First-principles data

DFT (PBEsol) run on (0 1 0)-oriented Nb8Fe surface (Fmmm), d_slab = 14.5 Å finished: work function Φ = 4.02 eV
HSEsol run on CrAg7 (Fm-3m), neutral antisite Ag on the Cr sublattice, 32-atom simulation cell finished: electronic DOS in a window of about ±0.4 eV centered on the Fermi energy = 0.252 states/eV per atom, spin polarization near the Fermi level = -4.93 %, net spin magnetization integrated over the cell = 13.77 Bohr magnetons, largest single-site spin moment (m_max) = 4.260 Bohr magnetons
HSE06 hybrid DFT run on Rb2NaZrOF5 (I4mm) finished: computed band gap = 6.90 eV
MACE-MPA-0 (machine-learned potential) run on Zr3PtCu2Al3 (P-62m) finished: heat of formation = -0.65 eV/atom
r2SCAN meta-GGA run on Nb2FePd (P4/mmm), Ni substituting for Fe, 12.5% Ni finished: electronic DOS in a window of about ±0.4 eV centered on the Fermi energy = 0.866 states/eV per atom
DFT (PBEsol) run on PdAu2Al6 (C2/m), neutral missing Al atom (next to 6 Al, 2 Au and 2 Pd), 45-atom simulation cell finished: electronic DOS in a window of about ±0.4 eV centered on the Fermi energy = 0.344 states/eV per atom
r2SCAN meta-GGA run on Ta2SnO6 (C2/c), Fe at the Ta position, 1 out of 8 (remark: doubtful: differences from other cells or methods may come from unequal k-meshes, smearings or other settings) finished: largest single-site spin moment (m_max) = 1.888 Bohr magnetons
r2SCAN meta-GGA run on (11-20)-oriented AlSiCN surface (P3m1), d_slab = 7.7 Å finished: E_surf = 2.67 J m⁻²
r2SCAN meta-GGA run on MoTlOI4 (C2), atomically thin sheet, 3 ML (remark: not the ground state) finished: ionisation energy = 5.62 eV
HSE06 hybrid DFT run on Ge2Si5C (P3m1), Ga at the Si position (site 3 of 5), 5% Ga doping finished: electronic DOS in a window of about ±0.4 eV centered on the Fermi energy = 0.068 states/eV per atom
HSE06 hybrid DFT run on Sn5Ge5Si2 (P3m1) finished: computed E_LUMO − E_HOMO = 0.124 eV
r2SCAN meta-GGA run on elpasolite K2LiAlH6, Na at the K position, 1 out of 8 finished: computed widest gap in the density of states around EF = 3.147 eV, computed E_LUMO − E_HOMO = 3.147 eV
r2SCAN meta-GGA run on TiPt7 (I4/mmm) finished: atomic volume = 15.2 Å3/atom
BEEF-vdW run on (1 0 0)-oriented CdVO3 surface (Pnma), d_slab = 7.1 Å finished: largest single-site spin moment (m_max) = 0.943 Bohr magnetons
DFT (PBEsol) run on Nb2Al (I4/mcm) finished: electronic DOS in a window of about ±0.4 eV centered on the Fermi energy = 0.720 states/eV per atom
HSE06 hybrid DFT run on MnCr2GeTe6 (R3) finished: largest single-site spin moment (m_max) = 4.054 Bohr magnetons